Calculated properties

Within PBEsol, bismuth gallium sulfide (BiGaS3) (space group P2_1/m, no. 11) is found to have an atomic volume of 25.5 A^3/atom.
Within LDA, Mg2HgBN3 (space group P6_3/mmc, no. 194) is found to have an E_f of -0.80 eV per atom.
the Cr-Fe-Ir compound CrFeIr2 (space group I-4m2, no. 119) was studied in PET-OMat-S (machine-learned potential), where its arithmetic mean of the Voigt and Reuss shear moduli equals 173.9 GPa, its Young's modulus E in the Hill approximation equals 421.3 GPa, its single-crystal elastic constant C11 equals 413.5 GPa, its single-crystal elastic constant C12 equals 196.5 GPa, its single-crystal elastic constant C13 equals 152.3 GPa and its single-crystal elastic constant C33 equals 371.8 GPa.
the Pt-Ag-Cu compound Pt3Ag2Cu (space group P-3m1, no. 164) (uniaxial strain ε = +2% along [11-20]) was studied in PET-MAD-S 1.6 (machine-learned potential), where its atomic volume equals 15.4 A^3/atom.
Within optB88-vdW, ordered SrPdSb0.75As0.25 (space group Imm2, no. 44) (remark: doubtful) is found to have a density of electronic states g(E) within roughly 0.4 eV on either side of the Fermi level of 0.720 states/eV per atom.
niobium boride (Nb2B) (space group R3m, no. 160) was studied in r²SCAN, where its density of electronic states g(E) within roughly 0.2 eV on either side of the Fermi level equals 0.689 states/eV per atom, its ħω_p (directional average) equals 3.952 eV, its intraband plasma frequency ωp (E ∥ ab) equals 4.678 eV, its directionally averaged resistivity–mean free path product equals 12.21 10⁻¹⁶ Ω m² and its ρλ figure of merit for basal-plane transport equals 9.046 10⁻¹⁶ Ω m².
SbNbO4 (space group Cmc2_1, no. 36) (biaxially strained by -1.6% in the (001) plane) was studied in HSE06, where its lattice parameter a equals 3.851 Å, its b-axis length equals 14.47 Å, its unit-cell parameter c equals 5.927 Å, its calculated density equals 5.605 g/cm^3, its mean NN distance equals 1.929 Å and its minimum first-shell coordination distance d_min of Sb equals 1.989 Å. In the lab, unstrained SbNbO4 (stibiocolumbite, Pna21) shows a density of 5.68 g/cm³ (calculated from unit cell, X-ray).
Within HSE06+D3(BJ), AsFCl2 (space group Cm, no. 8) (at 3 GPa) is found to have an atomic volume of 21.4 A^3/atom.